Simulation summary

When a P dopant on an O site (P_O) (site 2 of 4) in UI₂O₈ in P2₁/c, No. 14 (on 1 of 32 sublattice sites) is calculated with DFT (PBEsol), the cell parameter a is 4.143 Å, the unit-cell edge length b is 15.99 Å, the cell parameter along the c axis is 5.821 Å, the mean distance between the dopant and the closest atom is 2.477 Å and the relative variation of the volume per atom is 1.370 %. When a Hg dopant on an Au site (Hg_Au) in Au₃La₃Sb₄ in I4̄3d, No. 220 (on 1 of 12 sublattice sites) is calculated with DFT (r2SCAN), the cell parameter a is 10.23 Å, the mean distance between the dopant and its 8 nearest neighbours is 3.066 Å and the relative variation of the volume per atom is 0.613 %. When a (110)-oriented film of HgPt (≈8-Å-thick layer) is calculated with DFT (PBEsol), the cell parameter a is 3.880 Å, the unit-cell edge length b is 4.205 Å, the mean NN distance is 2.791 Å and the thickness excluding van der Waals radii is 6.769 Å. When a Si dopant on an Al site (Si_Al) in AlIn₄P₄As in I4̄m2, No. 119 (on 1 of 5 sublattice sites) is calculated with DFT (r2SCAN), the cell parameter a is 4.141 Å, the cell parameter along the c axis is 29.30 Å, the mean distance between the dopant and its 4 nearest neighbours is 2.328 Å and the relative variation of the volume per atom is 0.085 %. We ran DFT (r2SCAN) on TaBa₅N₄F₂ in Cm, No. 8 and found that its cell parameter a is 6.353 Å, its unit-cell edge length b is 10.40 Å and its cell parameter along the c axis is 7.930 Å. When Co₈W in I4/mmm, No. 139 is calculated with DFT (r2SCAN), the cell parameter a is 7.554 Å and the cell parameter along the c axis is 3.559 Å. When a P dopant on a N site (P_N) (site 1 of 3) in N₅S₅Cl in C2/c, No. 15 (on 1 of 20 sublattice sites) is calculated with r2SCAN+D3(BJ), the cell parameter a is 8.052 Å, the unit-cell edge length b is 14.23 Å, the cell parameter along the c axis is 7.147 Å, the mean distance between the dopant and its 2 nearest neighbours is 2.055 Å and the relative variation of the volume per atom is 1.299 %. When Se substituting for Te in Y4C2Te in P21/m (1 in 4) is calculated with DFT (r2SCAN), the cell parameter a is 3.801 Å, the unit-cell edge length b is 12.73 Å, the cell parameter along the c axis is 6.460 Å, the mean distance between the dopant and its 8 nearest neighbours is 3.142 Å and the relative variation of the volume per atom is -1.352 %. We ran DFT (r2SCAN) on CaPt4Ga6 in P-6m2 and found that its cell parameter a is 7.420 Å and its cell parameter along the c axis is 3.924 Å. When IrRuLaP₂ in I4̄m2, No. 119 is calculated with DFT (r2SCAN), the cell parameter a is 3.971 Å, the cell parameter along the c axis is 11.44 Å, the D_calc is 9.103 g/cm3, the mean NN distance is 2.517 Å and the P–neighbour distance averaged over the 4 closest atoms is 2.334 Å. We ran DFT (r2SCAN) on a Ta dopant on a Zr site (Ta_Zr) in TiZrBa₂O₆ in P4mm, No. 99 (on 1 of 4 sublattice sites) and found that its cell parameter a is 5.764 Å, its cell parameter along the c axis is 4.148 Å, its mean distance between the dopant and its 6 nearest neighbours is 2.008 Å and its relative variation of the volume per atom is -1.215 %. We ran DFT (r2SCAN) on defect chalcopyrite Al₂HgS₄ and found that its cell parameter a is 5.580 Å and its cell parameter along the c axis is 10.23 Å. Experimentally, it has a = 5.488, c = 10.26 Å (defect chalcopyrite, 298 K).